Simulation summary

Ta2CrFe (Fm-3m), Ni substituting for Fe, 1 in 8 by PBEsol -> electronic DOS in a window of about ±0.4 eV centered on the Fermi energy 0.693 states/eV per atom, spin polarization P close to the Fermi level 2.69 %, total spin moment per cell 1.318 Bohr magnetons, largest atomic spin magnetic moment 0.446 Bohr magnetons
NiPt₃Co₄(010) surface (Immm), 9.3 Å film by PBEsol -> average nearest-neighbor distance 2.492 angstrom, slab thickness between the outermost nuclei 7.535 angstrom, shortest nearest-neighbor distance 2.405 angstrom
La₄GePTe₂ (P2/m), neutral vacant lanthanum site (next to 1 Ge, 2 P and 3 Te), 32-atom cell by TM -> electronic DOS in a window of about ±0.4 eV centered on the Fermi energy 0.249 states/eV per atom
ZrPt4Pd (Cmcm), (010) surface, 5.9 Å film by r2SCAN+SOC -> electronic DOS in a window of about ±0.2 eV centered on the Fermi energy 0.802 states/eV per atom
ordered Hg₀.₂Zn₀.₈S₀.₂Se₀.₈ (R3m) by PBEsol -> computed largest energy gap near the Fermi level 0.205 eV, computed energy of the lowest unoccupied state relative to the highest occupied state 0.205 eV
Pt2PdNi4 (R3m) by PBEsol -> V/N 13 Å³/atom
NiHf₂Si₂ (P4/mbm) by MACE-MPA-0 (machine-learned potential) -> V/N 16 Å³/atom
La₆CO₅(010) surface (C2/m), 16.4 Å film by WC -> electronic DOS in a window of about ±0.2 eV centered on the Fermi energy 0.505 states/eV per atom
CsAgTeS3 (P21/c), (001) surface, 4.1 Å film by LDA -> computed lowest direct bandgap 0.601 eV
AlNiIrY₂(100) surface (Imm2), 4.1 Å film by r2SCAN -> average nearest-neighbor distance 2.508 angstrom, slab thickness between the outermost nuclei 2.707 angstrom, shortest nearest-neighbor distance 2.303 angstrom
Ga₄NP₂As(010) surface (Cm), 7.4 Å film by PBEsol -> ionization potential (IP) 5.4 eV
L12 Co₃Ta (Pm3̄m), silver dopant on a cobalt site, 1 in 24 by PET-OMat-S (machine-learned potential) -> substitution energy 1.5 eV
TaRb₂Cl₆(111) surface (Fm3̄m), 5.7 Å film by PBEsol -> surface energy σ 0.1 J/m2
Fe₂Si(112̄0) surface (P3̄m1), 7.8 Å film by SOGGA -> total magnetic moment per atom 0.9 μB per atom
La2Pt4Al3Si (P-4m2), neutral La-on-Al antisite (5-fold site), 30-atom cell by HSE06 -> electronic DOS in a window of about ±0.4 eV centered on the Fermi energy 0.435 states/eV per atom
RuIr3 (Pm-3m), (111) surface, 6.6 Å film by r2SCAN+SOC -> surface energy σ 2.5 J/m2